1. H at the hcp Ru Σ7 (21$\bar{3}$0)[0001] symmetric tilt GB, most stable interstitial site, one solute atom per 0.61 nm²: r2SCAN (remark: this method missed its lab check) segregation energy from an interstitial site in bulk Ru (negative if bound) -0.31 eV
2. otherwise hydrogen-terminated Si(001) 2x1 surface, reaction SiH2Cl2(g) → SiHCl2* + H* (dissociative adsorption) at the two atoms of one dimer (bare Si and bare Si), 2.36 nm² cell: HSE06-D3(BJ)//r²SCAN+rVV10 (remark: r2SCAN+rVV10 missed its lab check on barriers) activation barrier (from the adsorbed state) 0.09 eV, transition-state energy (relative to the separated reactants) -0.40 eV, reverse barrier 2.22 eV, overall barrier (largest rise from any state to a later one) 0.09 eV
3. gaseous BEtCl, name: chloro(ethyl)boron: ωB97M-V//ωB97X-D3(BJ) adiabatic ionization energy 6.43 eV
4. bare a-Al$_{2}$O$_{3}$ surface, S atom (in SH; bonded to H, and to Al of the surface) of reacted H2S (split into SH (on Al) and H (on O)), coverage 0.90 per nm²: PBEsol ΔSCF on r²SCAN+rVV10 geometries (remark: its lab check passed, but had no case like this; one small patch, and a learned potential made the glass; other products may be lower) core-level S 2p3/2 binding energy (from the vacuum level of the adsorbate-free surface, calibrated to one measured line) 167.70 eV
5. Pca2_1 Hf$_{0.5}$Zr$_{0.5}$O$_{2}$ (111) slab in vacuum (6 cation layers), polar axis c, Hf and Zr in alternate planes, with 1 × (OH⁻ added on the positive face and H⁺ added on the negative face) per 45 Å² cell: r²SCAN+rVV10 (remark: not checked against measurements) effective coordination number in cation layer 1 (counted from the polarization's positive face) 6.0, effective coordination number in cation layer 2 (counted from the polarization's positive face) 6.7, effective coordination number in cation layer 3 (counted from the polarization's positive face) 6.8, effective coordination number in cation layer 4 (counted from the polarization's positive face) 6.8, effective coordination number in cation layer 5 (counted from the polarization's positive face) 6.8, effective coordination number in cation layer 6 (counted from the polarization's positive face) 5.9
6. CSL Σ5 symmetric tilt grain boundary on (210), tilt axis [001], in fcc Ag: r2SCAN radius of the largest interstitial hole, to the nearest nucleus 2.20 Å
7. SrZn$_{5}$ in P6/mmm, r2SCAN structure: LAK + Boltzmann transport with a constant mean free path (remark: the same calculation in r2SCAN missed its lab check) apparent carrier density from the size of the mean Hall coefficient at 295 K 4.70 ×10²² cm⁻³, Hall mobility at 295 K per nm of mean free path 1.06 cm²/(V s)
8. gas-phase dissociation GaMe2(NH2)⁺ → GaMe(NH2) + CH3⁺: ωB97M-V//ωB97X-D3(BJ) (remark: not checked against measurements) dissociation energy at 0 K 4.44 eV